First-principles data

crystal	symmetry	system	method	remark	energy of formation [eV]
Al2Ti	Cmmm	neutral Al vacancy defect (site 1 of 3), supercell of 36 atoms, under titanium-rich conditions	DFT (PBEsol)	-	1.40
Ba3O9Ti2Zr	Cmm2	neutral O vacancy defect (next to 1 Ti), pure-element reservoirs, 30-atom supercell	DFT (PBE)	doubtful: it includes the strain energy of another functional's geometry	5.57
Co3NiSi8	Pmmm	neutral Co vacancy defect (site 1 of 2), pure-element reservoirs, 24-atom supercell	RPBE	doubtful: it includes the strain energy of another functional's geometry	2.25
Ge3Si	P3m1	neutral interstitial Ge, supercell of 36 atoms, under germanium-rich conditions	DFT-LDA	doubtful: it includes the strain energy of another functional's geometry	2.70
Al3N8Sc5	P-6m2	neutral Al-on-Sc antisite (site 3 of 3), pure-element reservoirs, 48-atom supercell	DFT-LDA	doubtful: it includes the strain energy of another functional's geometry	1.06
Sb4SeTe5	P1	neutral Sb-on-Te antisite (site 1 of 5), pure-element reservoirs, 30-atom supercell	PBE+D3(BJ)	doubtful	0.41
Co3Fe2Ga	P4/mmm	neutral Co vacancy defect (next to 6 Co and 8 Fe), pure-element reservoirs, 24-atom supercell	SevenNet-l3i5 (machine-learned potential)	-	1.26
GaAlN2	P3m1	neutral Al vacancy, 36-atom cell, from the pure elements	MACE-MPA-0 (machine-learned potential)	-	8.32
HfSSe	P3m1	neutral S interstitial, 27-atom cell, from the pure elements	optB88-vdW	doubtful: it includes the strain energy of another functional's geometry	1.93
C2GeSi2Sn	P3m1	neutral C vacancy defect (next to 4 Si), pure-element reservoirs, 24-atom supercell	PET-OMAD-S (machine-learned potential)	-	-0.47
rutile manganese(II) fluoride	P42/mnm	neutral interstitial Li atom, supercell of 24 atoms, under manganese-rich conditions	revPBE	doubtful: it includes the strain energy of another functional's geometry	0.84
cadmium gallate spinel	-	neutral interstitial H atom, pure-element reservoirs, 28-atom supercell	PET-OMat-S (machine-learned potential)	-	1.28
GeO6Si2	C2	neutral Ge vacancy defect, pure-element reservoirs, 36-atom supercell	MACE-MPA-0+D3(BJ) (machine-learned potential)	-	12.64
InN5Sc2Y2	C2/m	neutral N vacancy defect (next to 2 Sc and 4 Y), pure-element reservoirs, 30-atom supercell	MACE-MPA-0 (machine-learned potential)	-	3.12
GaInPt	F-43m	neutral Pt-on-Ga antisite, pure-element reservoirs, 24-atom supercell	DFT (PBEsol)	-	0.52
Bi2KLiO6	R3	neutral Li-on-Bi antisite (site 2 of 2), pure-element reservoirs, 30-atom supercell	DFT (PBE)	doubtful: it includes the strain energy of another functional's geometry	-1.25